Calculated properties

According to LDA (VWN), PtTi [C2/m] (remark: doubtful: it includes the strain energy of another functional's geometry) has a ΔE relative to P213 of -71.36 meV atom⁻¹. According to PET-OMat-S (machine-learned potential), CoAl [R-3m] has a ΔE relative to P213 of 158.2 meV atom⁻¹.